Calculated properties

1. monoclinic Sc3AsTe (P2_1/m), Bi substitutional on Sc (12-fold site), site fraction 1/18: OFR2 density of states within about 0.4 eV of the Fermi level 0.743 states/eV per atom
2. 2H-tantalum disulphide, Cd substitutional on Ta, site fraction 1/8: HSE06+D3(BJ) (remark: doubtful: the cells may differ in a second way, such as a distortion that only some of them made, so their differences needn't come from the stated change) density of states within about 0.4 eV of the Fermi level 0.419 states/eV per atom
3. trigonal TiPtSe3Te (P3m1), neutral Se on the Te site, 24 atoms/cell: rVV10 density of states within about 0.4 eV of the Fermi level 0.505 states/eV per atom
4. monoclinic Ge2Si3C3 (Pm), neutral vacant Ge site (site 1 of 2), 32 atoms/cell: hybrid DFT (HSE06) density of states within about 0.4 eV of the Fermi level 0.096 states/eV per atom
5. NbTi3O8 (Pmm2), neutral Ti interstitial, 24-atom cell: DFT-PBEsol (remark: doubtful: the cell isn't fully relaxed) density of states within about 0.4 eV of the Fermi level 0.663 states/eV per atom
6. trigonal Ta3NbCo8 (P3m1), Ir substitutional on Co (site 3 of 4), site fraction 1/24: DFT (r2SCAN) density of states within about 0.4 eV of the Fermi level 1.193 states/eV per atom, spin polarisation near the Fermi level -15.10 %, largest spin moment on one atom 1.772 μB
7. orthorhombic CaIrGa4 (Pmma): hybrid DFT (HSE06) density of states within about 0.4 eV of the Fermi level 0.214 states/eV per atom
8. rhombohedral CoPdGe4 (R-3m), Ga substitutional on Co, site fraction 1/4: DFT-PBEsol density of states within about 0.4 eV of the Fermi level 0.434 states/eV per atom
9. orthorhombic CuAuSn8 (C222): DFT-PBEsol density of states within about 0.4 eV of the Fermi level 0.434 states/eV per atom, energy of mixing from AuSn4 and CuSn4 in the Ccce structure 1.843 meV/atom
10. MnFe6Ga (P-6m2): hybrid DFT (HSE06) density of states within about 0.4 eV of the Fermi level 0.363 states/eV per atom, spin polarisation near the Fermi level -35.54 %, largest spin moment on one atom 3.803 μB
11. tetragonal ScZnIn2 (P4/mmm), neutral B at an interstitial site, 32 atoms/cell: DFT-PBEsol density of states within about 0.4 eV of the Fermi level 0.375 states/eV per atom
12. PtNi5Al6 (Cmmm), neutral C interstitial, 36-atom cell: hybrid DFT (HSE06) density of states within about 0.4 eV of the Fermi level 0.260 states/eV per atom
13. Sr4LiHgPd8Sb6 (I-42m): DFT (r2SCAN) density of states within about 0.4 eV of the Fermi level 0.412 states/eV per atom, energy of mixing from Sr2LiPd4Sb3 and Sr2HgPd4Sb3 in the P-4m2 structure -1.615 meV/atom
14. tetragonal RuPt (P4/nmm): hybrid DFT (HSE06) density of states within about 0.4 eV of the Fermi level 0.645 states/eV per atom
15. orthorhombic Au2GaSn2 (Cmc2_1), Cd substitutional on Ga, site fraction 1/6: DFT-PBEsol density of states within about 0.4 eV of the Fermi level 0.319 states/eV per atom
16. tetragonal SrCa2Zn2 (I4/mmm), Ni substitutional on Zn, doped with 10% nickel: OFR2 density of states within about 0.4 eV of the Fermi level 0.896 states/eV per atom
17. hexagonal CaRu6P4 (P-6m2), O substitutional on P (9-fold site), site fraction 1/12: DFT (r2SCAN) density of states within about 0.4 eV of the Fermi level 0.624 states/eV per atom
18. hexagonal Sc3RuRh2Ga3 (P-62m), neutral vacant Ga site, 27 atoms/cell: DFT-PBEsol density of states within about 0.4 eV of the Fermi level 0.663 states/eV per atom
19. Ti4C2SbP (P-6m2), neutral Sb-on-P antisite, 32-atom cell: HSE12s density of states within about 0.4 eV of the Fermi level 0.417 states/eV per atom
20. orthorhombic Ta3Mo13 (Amm2), Hf substitutional on Ta (site 1 of 2), site fraction 1/6: DFT-PBEsol density of states within about 0.4 eV of the Fermi level 0.533 states/eV per atom
21. A15 V3Au (Pm-3n): MS-B86bl density of states within about 0.4 eV of the Fermi level 1.345 states/eV per atom
22. cubic V3W5 (Im-3m), Nb substitutional on vanadium, site fraction 1/12: DFT (r2SCAN) density of states within about 0.4 eV of the Fermi level 0.620 states/eV per atom
23. monoclinic ZrFe4Al8 (C2/m), neutral vacant Al site (12-fold site), 26 atoms/cell: HISS density of states within about 0.4 eV of the Fermi level 0.294 states/eV per atom, spin polarisation near the Fermi level -14.77 %, net spin moment of the cell 18.8 μB, largest spin moment on one atom 2.700 μB
24. trigonal niobium(II) sulfide (P3m1), F substitutional on S, site fraction 1/18: GAM density of states within about 0.4 eV of the Fermi level 0.668 states/eV per atom
25. r-TiAl2, Pd substitutional on Al (next to 8 Al and 4 Ti), doped with 6.25% palladium: hybrid DFT (HSE06) density of states within about 0.4 eV of the Fermi level 0.333 states/eV per atom
26. WCo2Ni (P4/mmm): MS1 (remark: doubtful: the average over energy may be far from the value at the Fermi level itself, and can even change the other way) density of states within about 0.4 eV of the Fermi level 0.908 states/eV per atom
27. tetragonal MgPtIn4 (I4/mcm): r²SCAN+rVV10 density of states within about 0.4 eV of the Fermi level 0.360 states/eV per atom
28. Co2Al3Si (Fd-3m), Pd substituting for Co, 1 in 8: DFT-PBEsol density of states within about 0.4 eV of the Fermi level 0.381 states/eV per atom
29. monoclinic Ir2Al8Ge (C2/m), Sn substitutional on Al (15-fold site), doped with 4.17% tin: DFT (r2SCAN) density of states within about 0.4 eV of the Fermi level 0.212 states/eV per atom
30. tetragonal YTi2Pd9 (P4/mmm): hybrid DFT (HSE06) density of states within about 0.4 eV of the Fermi level 0.150 states/eV per atom
31. PdNiZn5 (P4/mmm), Fe substituting for Ni, 1 in 4: DFT (r2SCAN) density of states within about 0.4 eV of the Fermi level 0.339 states/eV per atom, spin polarisation near the Fermi level -6.67 %, largest spin moment on one atom 2.432 μB
32. infinite-layer SrCuO2, Cr substitutional on Cu, site fraction 1/8: DFT (r2SCAN) (remark: doubtful) density of states within about 0.4 eV of the Fermi level 0.139 states/eV per atom